DFT results

According to PBEsol on rescaled r²SCAN geometries (VASP), Cu on Al's site at the intrinsic stacking fault on (111) in Al (Fm-3m) (remark: not checked against measurements) has a segregation energy at the site closest to the fault plane (negative = bound) of 0.045 eV and an E_seg at the most stable site near the fault, negative for binding of -0.022 eV. At the r²SCAN+rVV10 on rev-vdW-DF2 geometries level, an ordered monolayer of the sulfonic acid C18H38O3S (R-SO3H → RSO3* + H*, R = octadecyl, H* on a surface anion) on clean alpha-Al2O3 (0001) (Γ = 3.41 molecules nm⁻², 2/cell) (remark: this kind of calculation missed its lab check; such changes were mostly too negative) shows a Φ_coated − Φ_uncoated (step in E_vac at zero band bending) of -0.05 eV. According to one-shot HSE06 on r²SCAN+rVV10 orbitals and geometries, a free-standing (101) film of 4 cation layers cut from tetragonal (P42/nmc) HfO2 (indexed on a 3.6 × 3.6 × 5.2 Å cell, bare) (remark: this method missed its lab check; the k-mesh can miss a band edge) has an ionisation energy I from bulk E_v (mean of top and bottom faces) of 8.39 eV. At the CCSD(T)//ωB97X-D3(BJ) level, the gas-phase ion-pair formation e⁻ + MoMeF2 → MoF2⁻ + CH3⁺ + e⁻ (remark: not checked against measurements; a ground state's spin is unsure) shows a minimum energy thermochemically required for the reaction at 0 K of 10.98 eV. According to ωB97M(2)//PBE0-D3(BJ), the gas-phase reaction AsCl3 → AsCl2 + Cl has a bond dissociation enthalpy (BDE) at 298 K of 307.1 kJ/mol. At the PBEsol level, Mg3Pt (P6_3/mmc, No. 194) (at the r2SCAN equilibrium geometry) shows an average carrier speed at the Fermi level of 7.80 ×10⁵ m/s. According to rev-vdW-DF2, the loss of one H atom from adsorbed CH3C(CH3)NH to the N/Ti-terminated TiN(100) surface, leaving CH3C(CH3)N* and H* (remark: not checked against measurements) has a reaction energy for separately adsorbed reactants and products of 0.71 eV. According to r²SCAN with half a core hole, an O atom (of a hydroxyl; neighbours In at 2.23 Å (which has 6 O), In at 2.35 Å (6 O), In at 2.41 Å (6 O); H at 0.971 Å; 0.97 Å from the defect) at interstitial H (charge +1; as a hydroxyl; nearest metals In at 2.5 Å, In at 2.6 Å, In at 2.6 Å, In at 2.9 Å and In at 3.1 Å) in amorphous In-Ga-Zn oxide (In:Ga:Zn = 10:1:1) (1 eV broadening, energy scale calibrated to ZnO's measured peak) (remark: not checked against measurements; a learned potential made the glass) has an O K-edge XANES peak height (absolute cross section, peak 1 of 2) of 1.20 Mb and an O K-edge XAS intensity at the top of peak 2 of 2 (as a cross section) of 1.23 Mb.